{"compound": "CsLiAlF5", "space_group": "Imma", "method": "HSE06 hybrid DFT", "calculated least direct gap [eV]": 9.08}
{"compound": "Te8S", "space_group": "C2", "system": "temperature: 600, bands: hse06, carriers: holes, doping: 19", "method": "AMSET without the carriers' screening of phonons (r²SCAN's bands fitted to HSE06's, with spin-orbit coupling)", "share of polar phonons in the pure crystal's scattering of holes at 600 K [%]": 46, "rate at which polar phonons scatter holes in the pure crystal at 600 K [per ps]": 56.7, "Seebeck coefficient with 10¹⁹ holes per cm³ at 600 K by AMSET [μV/K]": 425}
{"compound": "Pt2Ga3Ge", "space_group": "Pnma", "method": "r2SCAN meta-GGA", "density [g/cm³]": 10.55, "energy above competing phases [meV/atom]": 3, "cohesive energy [eV/atom]": 4.50, "states at Fermi level [per eV per atom]": 0.37}
{"compound": "KSrTiTaO6", "space_group": "Cm", "method": "r²SCAN+rVV10", "magnetic moment [μB/atom]": 0.0}
{"compound": "BaSr3Zn4Sn19", "space_group": "R3m", "method": "HSE06 hybrid DFT", "calculated band gap [eV]": 0.1}
{"compound": "NaPd3Pb5", "space_group": "P6/mmm", "method": "r2SCAN meta-GGA", "magnetic moment [μB/atom]": 0.0}
{"compound": "BaIr2Si2", "space_group": "P21/c", "method": "Meep, on r²SCAN", "contrast of the mask's dense lines [%]": 97.9, "mask's difference in best focus between two pitches [nm]": 5.7}
{"compound": "LuZnHfN3", "space_group": "R3m", "method": "r²SCAN+rVV10", "volume [Å³/atom]": 12}
{"compound": "Tb2Ni6InAl9", "space_group": "P6/mmm", "system": "element: In", "method": "r²SCAN, harmonic", "lowest optical phonon at Γ (negative if imaginary) by r2SCAN [cm⁻¹]": 74, "highest phonon at Γ without the LO shift by r2SCAN [cm⁻¹]": 386, "lowest phonon among the waves that double the cell (negative if imaginary) by r2SCAN [cm⁻¹]": 66, "most imaginary phonon (negative, or 0 if there is none) by r2SCAN [cm⁻¹]": 0, "top of the phonon spectrum by r2SCAN [cm⁻¹]": 404, "mean phonon frequency by r2SCAN [cm⁻¹]": 223}
{"compound": "SrLa5BiSe7", "space_group": "P1", "method": "r2SCAN meta-GGA", "bulk modulus [GPa]": 58}
{"compound": "MgHgSn2P4", "space_group": "I-4", "method": "perturbation theory (r²SCAN)", "electronic permittivity, as AMSET was given it": 10.5}
{"compound": "ferrous telluride (FeTe)", "space_group": "Cmme", "system": "double counting: fixed, bands: r2scan, kelvin: 600", "method": "r²SCAN+DMFT at 600 K with a fixed double counting", "resistivity's change with a tenth of the assumed scattering rate [%]": 2, "paramagnet's power factor at 600 K by DMFT [μW/(cm K²)]": 0.4, "paramagnet's electronic thermal conductivity at 600 K by DMFT [W/(m K)]": 3.1}
{"compound": "K3SmI6", "space_group": "P21/c", "method": "r²SCAN+rVV10", "volume [Å³/atom]": 43}
{"compound": "SbBO4", "space_group": "I41/amd", "system": "temperature: 300", "method": "HSE06 hybrid DFT", "lattice thermal conductivity in its best direction at 300 K by the Boltzmann equation in HSE06 [W/(m K)]": 28.58, "mean lattice thermal conductivity with one isotope of each element at 300 K by the Boltzmann equation in HSE06 [W/(m K)]": 24.28, "share of the heat-carrying phonons' scattering that is by four-phonon collisions at 300 K by the Boltzmann equation in HSE06 [%]": 2.6, "free path beyond which half of the heat is carried at 300 K by the Boltzmann equation in HSE06 [nm]": 66.7, "lattice thermal conductivity along a at 300 K by the Boltzmann equation in HSE06 [W/(m K)]": 21.82, "lattice thermal conductivity along b at 300 K by the Boltzmann equation in HSE06 [W/(m K)]": 21.82}
{"compound": "Si5C2N4", "space_group": "P31m", "system": "temperature: 300, grain: 20", "method": "HSE06 hybrid DFT", "lattice thermal conductivity in its best direction at 300 K by the Boltzmann equation in HSE06 [W/(m K)]": 228.08, "mean lattice thermal conductivity with one isotope of each element at 300 K by the Boltzmann equation in HSE06 [W/(m K)]": 234.22, "share of the heat-carrying phonons' scattering that is by four-phonon collisions at 300 K by the Boltzmann equation in HSE06 [%]": 1.5, "free path beyond which half of the heat is carried at 300 K by the Boltzmann equation in HSE06 [nm]": 852.0, "lattice thermal conductivity along a at 300 K by the Boltzmann equation in HSE06 [W/(m K)]": 222.54, "lattice thermal conductivity along b at 300 K by the Boltzmann equation in HSE06 [W/(m K)]": 222.54}
{"compound": "Pd3AuSb6Te2", "space_group": "R-3", "method": "r2SCAN meta-GGA", "formation energy [eV/atom]": -0.3}
{"compound": "AlV3O6F2", "space_group": "Pmmn", "method": "r²SCAN+U", "formation energy [eV/atom]": -2.8}
{"compound": "Ca2Fe6AlTi6TaO24", "space_group": "R-3", "method": "r²SCAN+U", "remark": "the magnetic order is undecided", "magnetic moment [μB/atom]": 0.6}
{"compound": "CuPd3O4", "space_group": "Pmna", "system": "temperature: 300", "method": "Boltzmann equation in PET-MAD, on a structure that the potential relaxed and DFT didn't", "share of the lattice thermal conductivity that is tunnelling between modes at 300 K by the Boltzmann equation in a learned potential [%]": 0.94, "share of the heat-carrying phonons' scattering that is by four-phonon collisions at 300 K by the Boltzmann equation in a learned potential [%]": 7.1, "free path beyond which half of the heat is carried at 300 K by the Boltzmann equation in a learned potential [nm]": 107.7, "lattice thermal conductivity along a at 300 K by the Boltzmann equation in a learned potential [W/(m K)]": 38.13, "lattice thermal conductivity along b at 300 K by the Boltzmann equation in a learned potential [W/(m K)]": 31.09, "lattice thermal conductivity along c at 300 K by the Boltzmann equation in a learned potential [W/(m K)]": 40.01}
{"compound": "Tl2Sb2O(PO4)2", "space_group": "C2/c", "method": "r2SCAN meta-GGA", "volume [Å³/atom]": 19}
{"compound": "PrTbTe2", "space_group": "R-3m", "method": "r²SCAN+rVV10", "ratio of the second-greatest to the greatest of the three principal plasma energies": 1, "share of sunlight that a flat surface absorbs [%]": 42, "plasmonic quality −ε1/ε2 at 800 nm": 2.63, "reflectance at 800 nm [%]": 80, "contrast of the reflectance between polarisations at 800 nm [points]": 0}
{"compound": "CaO2", "space_group": "C2/c", "system": "gap: G0W0", "method": "G0W0 from r²SCAN", "calculated least direct gap by G0W0, before the exciton [eV]": 7.09}
{"compound": "germanium(IV) selenide (GeSe2)", "space_group": "P21/c", "system": "(100) surface", "method": "r²SCAN+rVV10", "surface energy [J/m2]": 0.1}
{"compound": "Li3Pd", "space_group": "Fm-3m", "method": "r²SCAN, from the optical spectrum", "plasma energy of the free electrons [eV]": 5.79}
{"compound": "α-plumbic oxide", "space_group": "Pbcn", "method": "r²SCAN+rVV10", "transmittance of daylight through a film 10 nm thick [%]": 70, "plasmonic quality −ε1/ε2 at 1550 nm": 0.00, "reflectance at 1550 nm [%]": 22, "contrast of the reflectance between polarisations at 1550 nm [points]": 3}
{"compound": "LiAu4", "space_group": "I4/m", "method": "r2SCAN meta-GGA", "resistivity at 300 K [μΩ cm]": 7}
{"compound": "MnSiN2", "space_group": "I-42d", "system": "temperature: 300", "method": "r2SCAN meta-GGA", "share of the heat-carrying phonons' scattering that is by four-phonon collisions at 300 K by the Boltzmann equation in r2SCAN [%]": 5.0, "free path beyond which half of the heat is carried at 300 K by the Boltzmann equation in r2SCAN [nm]": 397.0}
{"compound": "Lu2Sn2O7", "space_group": "P41212", "method": "HSE06 hybrid DFT", "magnetic moment [μB/atom]": 0.0}
{"compound": "CsGa3Sb4", "space_group": "C222", "method": "r²SCAN+rVV10", "volume [Å³/atom]": 32}
{"compound": "HgZnGeTe4", "space_group": "I-4", "system": "temperature: 300", "method": "r²SCAN+rVV10", "lattice thermal conductivity along c at 300 K by the Boltzmann equation in r2SCAN [W/(m K)]": 1.60}
{"compound": "dicesium telluride (Cs2Te)", "space_group": "Pnma", "system": "(101) surface", "method": "r²SCAN+rVV10", "remark": "perhaps lowered by a distortion", "surface energy [J/m2]": 0.3}
{"compound": "Ni2RhIr2", "space_group": "Immm", "system": "(001) surface", "method": "r2SCAN meta-GGA", "surface energy [J/m2]": 2.5}